Simulation summary

Crystal & Symmetry & Method & Remark & Electron effective mass m* [m_e] \\
\hline
ZrAuAl & F$\bar{4}$3m & MS2 & - & 0.30 \\
BeZnGe$_2$N$_4$ & I$\bar{4}$ & HSE & - & 0.27 \\
SrMg2H6 & P-31m & optPBE-vdW & - & 0.53 \\
BiSbAlS$_4$Cl & Cm & DFT-LDA & - & 0.36 \\
Pb$_3$SeO$_4$I$_2$ & Amm2 & GGA-PBEsol & doubtful: two programs disagree under PBEsol & 0.55 \\
MgCdZn4O6 & P3m1 & mBJ & - & 0.49 \\
CdB$_2$O$_4$ & Cccm & DFT-LDA & - & 0.51 \\
BaTiTa$_2$O$_8$ & C2/m & r²SCAN & doubtful & 1.69 \\